Calculations on Nb₂Ta₄Ba₅CsO₁₈ (space group P4/mmm, tetragonal) with r2SCAN yield an E_f of -3.08 eV/atom.
Calculations on Dy6ErS8 (space group Fm-3m) with r2SCAN yield an E_f of -2.35 eV/atom.
Calculations on RuRe₅B₁₂ (space group P-62m, hexagonal) with r2SCAN yield an E_f of -0.44 eV/atom.
Calculations on MgPdSn (space group F-43m) with r2SCAN yield an E_f of -0.55 eV/atom.
With r2SCAN, we obtain for RhCuSe₂S₂ (space group P2₁/c, monoclinic) an E_f of -0.33 eV/atom.
With r2SCAN, we obtain for WMg₂O₅ (space group Cmcm, orthorhombic) an E_f of -2.66 eV/atom.
Calculations on V₂MnF₆ (space group P4₂/mnm, tetragonal) with r2SCAN+U yield an E_f of -2.98 eV/atom.
With r2SCAN, we obtain for Sc₃PbTe₆ (space group C2/m, monoclinic) an E_f of -1.08 eV/atom.
With HSE06, we obtain for HfOS (hafnium oxysulfide) (space group P4/nmm, tetragonal) an E_f of -2.65 eV/atom.
With r2SCAN, we obtain for Ba3Al6Si2O16 (space group C2) an E_f of -3.27 eV/atom.
Calculations on KCsSb (space group Pnma, orthorhombic) with r2SCAN+rVV10 yield an E_f of -0.59 eV/atom.
With r2SCAN, we obtain for MgAgCs₃Se₂I₂ (space group I-4m2, tetragonal) an E_f of -1.41 eV/atom.
Calculations on Ba₄LiGe₂ON₅ (space group P-1, triclinic) with r2SCAN yield an E_f of -0.98 eV/atom.
Calculations on FeAlN2 (space group P-4m2) with r2SCAN yield an E_f of -0.83 eV/atom.
Calculations on V₁₅F₃₂ (space group P-1, triclinic) with r2SCAN yield an E_f of -3.06 eV/atom.
With rev-vdW-DF2, we obtain for PdCs₆Ge₂S₈ (space group P-1, triclinic) an E_f of -1.04 eV/atom.